pristine Mo(110), surface Mo atom (bonded to 10 Mo, and to C and O of the adsorbate; 0.1 Å above the adsorbate-free surface's top heavy atom) beside intact adsorbed acetone, adsorption density 0.89 nm⁻²; r2SCAN ΔSCF on r2SCAN+rVV10 geometries; Mo 3d5/2 core-level binding energy (CLBE, Fermi-level reference, aligned to one measured peak): 227.84 eV; ΔE_B(Mo 3d5/2) relative to the substrate line: -0.06 eV; Mo 3d5/2 initial-state shift vs. the substrate line: 0.08 eV; core-hole screening contribution to the Mo 3d5/2 BE shift relative to the substrate signal: -0.14 eV
pristine Ru(0001), surface Ru atom (bonded to 9 Ru, and to Cl and Mo of the adsorbate; 0.1 Å above the adsorbate-free surface's top heavy atom) beside the adsorbed product of the step MoOCl4 → MoOCl3* + Cl*, adsorption density 0.99 nm⁻²; r2SCAN ΔSCF on r2SCAN+rVV10 geometries (remark: its lab check passed, but had no case like this; the product may have lower forms); Ru 3d5/2 core-level binding energy (CLBE, Fermi-level reference, aligned to one measured peak): 279.78 eV; ΔE_B(Ru 3d5/2) relative to the substrate line: -0.21 eV; Ru 3d5/2 initial-state shift vs. the substrate line: -0.14 eV; core-hole screening contribution to the Ru 3d5/2 BE shift relative to the substrate signal: -0.07 eV